DFT results

| Crystal | Symmetry | System | Theory | Remark | Result | lab value |
|---|---|---|---|---|---|---|
| Fe5Pt2Ni | Pbam, orthorhombic | Vac_Fe^{0} (site 3 of 3), 32-atom host supercell | HSE06 | - | average DOS within approximately ±0.4 eV of the Fermi level 0.328 states/eV per atom; spin polarization P close to the Fermi level -48.02 %; total magnetic moment per cell 65.88 μB; largest on-site spin moment 3.436 μB | - |
| ordered SnS1.2Se0.8 | Cm, monoclinic | P_Se (site 3 of 4), 1 out of 8 | rVV10 | doubtful: it relaxed to a cell whose proportions differ from the given one's by over 8% | total magnetic moment per cell 0.333 μB; largest on-site spin moment 0.083 μB | - |
| ThBrCl | P21/m | - | HSE06+D3(BJ) | - | average DOS within approximately ±0.4 eV of the Fermi level 0.316 states/eV per atom | - |
| Hf3PtS4Te4 | P2/m, monoclinic | ultrathin sheet, 1-layer | PET-OMAD-S (machine-learned potential) | doubtful: it includes the strain energy of another functional's geometry | formation energy -0.87 eV atom⁻¹ | - |
| Cu4Zn3Al2 | P-3m1 | (10-10) surface, 3.6 Å film | LDA | - | average DOS within approximately ±0.2 eV of the Fermi level 0.454 states/eV per atom | - |
| La2Pt3Sn | P63/mmc | - | HSE12 | - | average DOS within approximately ±0.4 eV of the Fermi level 0.478 states/eV per atom | - |
| ZrTi2InB | P2/m | - | LDA | - | average DOS within approximately ±0.4 eV of the Fermi level 0.715 states/eV per atom | - |
| Ti4BN2 | Cmcm | As substituting for N, 1 in 12 | TM | doubtful: it includes the strain energy of another functional's geometry | substitution energy 4.97 eV | - |
| RbLiZnO2 | C2/m | Au substituting for Zn, 1 in 6 | r2SCAN+D4 | - | substitution energy 4.08 eV | - |
| Ru3CoNi2Al6 | I4/mmm, tetragonal | Vac_Al^{0} (14-fold site), 24-atom cell, μ_i = μ_i(pure element) | r²SCAN | - | defect formation enthalpy ΔH_f 3.83 eV | - |
| MgBeSi2As3P | P1, triclinic | - | optB86b-vdW | - | computed E_gap 1.13 eV | - |
| (1 0 0)-oriented AgIn2PSe2 surface | I-4m2, tetragonal | slab thickness = 6.3 Å | r²SCAN | - | workfunction 4.62 eV | - |
| (10-10)-oriented SrMgAu2Ga2 surface | P-3m1, trigonal | slab thickness = 7.7 Å | r²SCAN | doubtful | average DOS within approximately ±0.2 eV of the Fermi level 0.537 states/eV per atom | - |
| BaAg4Sb2 | P42/mnm | (100) surface, 8.5 Å film | PBEsol | - | surface formation energy 0.62 J m⁻² | - |
| Ba3SrSe3Te | Pmmm | - | r²SCAN | - | bulk modulus B 37 GPa | - |
| Ti4Co3IrAs4 | P-43m | - | r²SCAN | - | directionally averaged hole effective mass (harmonic mean) 0.602 m0; Hill shear modulus 89.22 GPa; Hill Young's modulus E_H 229.5 GPa; excess enthalpy over a mechanical mixture of F-43m TiIrAs and F-43m TiCoAs 22.59 meV/atom; Hill-averaged Poisson ratio 0.286; longitudinal sound velocity v_l (polycrystalline) 6.150 km s⁻¹ | - |
| Pt2SnSi2 | P6_3/mmc, hexagonal | - | HSE06 | - | average DOS within approximately ±0.4 eV of the Fermi level 0.252 states/eV per atom | - |
| Ca4HfNb3N8 | R-3m, rhombohedral | H_i^{0}, 32-atom host supercell | PBEsol | - | average DOS within approximately ±0.4 eV of the Fermi level 0.261 states/eV per atom | - |
| Co2RhPd12 | C2/m, monoclinic | - | r²SCAN | - | density ρ 11.48 g/cm3; average nearest-neighbour interatomic distance 2.677 Å; lattice constant a 4.727 Å; length of lattice vector b 8.191 Å; lattice constant c 11.30 Å; lattice parameter β (conventional cell) 97.96 deg | - |
| Ta2Mn3Ni | P63/mmc | - | PBEsol | - | average DOS within approximately ±0.4 eV of the Fermi level 0.976 states/eV per atom; Hill shear modulus 120.0 GPa; Hill Young's modulus E_H 314.2 GPa; C11 449.4 GPa; C12 215.2 GPa; C13 168.6 GPa | - |
| (1 1 0)-oriented Y3RhPd2InSn2 surface | Amm2, orthorhombic | slab thickness = 5.3 Å | HSE06 | doubtful: it includes the strain energy of another functional's geometry | surface formation energy 1.40 J m⁻² | - |
| CdHg5SeTe5 | P1, triclinic | Cl_Te (site 1 of 5), 1 out of 10 | HSE06 | doubtful: it includes the strain energy of another functional's geometry | substitution energy -0.18 eV | - |
| RhPCl2 | - | Te_P in a sheet, 1 out of 9 | AM05 | - | total magnetic moment per cell 0.998 μB; largest on-site spin moment 0.283 μB | - |
| (1 1 0)-oriented CaYRh2 surface | P4/mmm, tetragonal | slab thickness = 4.8 Å | r2SCAN+D3(BJ)-ATM | - | surface formation energy 1.32 J m⁻² | - |
| Y5Rh2Pd | Fmmm, orthorhombic | Rh_Y^{0} (9-fold site), 32-atom cell, μ_i = μ_i(pure element) | PBEsol | - | defect formation enthalpy ΔH_f 0.72 eV | - |
| (0 0 1)-oriented Sc4ZrN4 surface | I4/m, tetragonal | slab thickness = 8.9 Å | HISS | doubtful: it includes the strain energy of another functional's geometry | surface formation energy 1.39 J m⁻² | - |
| monazite-type LaAsO4 | P2_1/c, monoclinic | - | r2SCAN+D3(BJ) | doubtful: it includes the strain energy of another functional's geometry | formation energy -2.64 eV atom⁻¹ | formation enthalpy -1556.9 kJ/mol (298 K) |
| RbC3O3 | C2/m, monoclinic | C_i^{0}, 28-atom host supercell | PBEsol | doubtful | computed largest energy gap near the Fermi level 0.570 eV | - |
| (0 1 0)-oriented Ba2SrPd surface | Immm, orthorhombic | slab thickness = 6.1 Å | rev-vdW-DF2 | doubtful: it includes the strain energy of another functional's geometry | surface formation energy 0.41 J m⁻² | - |
| Bi2O2Te | I4/mmm, tetragonal | Pb_Bi, 1 out of 10 | LDA | doubtful: it includes the strain energy of another functional's geometry | substitution energy 0.17 eV | - |
| (0 0 1)-oriented Co4Ni5 surface | I4/mmm, tetragonal | slab thickness = 5.2 Å | HSE06 | doubtful: the run may have ended in a false, metastable or unconverged electronic or spin state | net spin moment 1.41 μB/atom | - |
| (11-20)-oriented Rh3NiGa2 surface | P-3m1, trigonal | slab thickness = 6.3 Å | PBEsol | - | surface formation energy 2.00 J m⁻² | - |